{"formula": "Ba2Pt5Ga4", "sg": "Fmmm", "xc": "HSE06", "N(E) within ~0.4 eV of EF [states/eV per atom]": 0.305}
{"formula": "NiAs-type PtSn", "sg": "P63/mmc", "case": "Bi substituting for Sn, 1 in 16", "xc": "PBEsol", "N(E) within ~0.4 eV of EF [states/eV per atom]": 0.388}
{"formula": "Sc6As5Se", "sg": "C2/m", "xc": "PBEsol", "N(E) within ~0.4 eV of EF [states/eV per atom]": 0.217}
{"formula": "RhMn3Te8", "sg": "R-3m", "xc": "PBEsol", "N(E) within ~0.4 eV of EF [states/eV per atom]": 0.466, "spin polarization ratio near the Fermi energy [%]": 24.27, "maximum spin magnetic moment on a single atom [μ_B]": 3.615}
{"formula": "Pd6SnBi2", "sg": "Cm", "xc": "HSE06", "N(E) within ~0.4 eV of EF [states/eV per atom]": 0.268}
{"formula": "V", "sg": "Im-3m", "xc": "SOGGA", "N(E) within ~0.4 eV of EF [states/eV per atom]": 1.635}
{"formula": "γ-trititanium pentoxide", "case": "Pt at the Ti position (site 2 of 2), 1 in 12", "xc": "r²SCAN", "N(E) within ~0.4 eV of EF [states/eV per atom]": 0.474}
{"formula": "alpha-yttrium dicarbide", "case": "Si at the C position, 1 in 16", "xc": "PBEsol", "remark": "doubtful: this method may have relaxed the cell to another structure than the given one", "N(E) within ~0.4 eV of EF [states/eV per atom]": 0.247}
{"formula": "NbMoS2Se2", "sg": "P-6m2", "xc": "TPSS", "N(E) within ~0.4 eV of EF [states/eV per atom]": 0.491}
{"formula": "Co3GaAl2", "sg": "P4/mmm", "case": "Cu at the Ga position, 1 in 4", "xc": "PBEsol", "N(E) within ~0.4 eV of EF [states/eV per atom]": 0.490}
{"formula": "Ti4Co7Ge6", "sg": "Im-3m", "xc": "LDA", "N(E) within ~0.4 eV of EF [states/eV per atom]": 0.779}
{"formula": "ScTiIr", "sg": "Pnma", "xc": "HSE12s", "N(E) within ~0.4 eV of EF [states/eV per atom]": 0.752}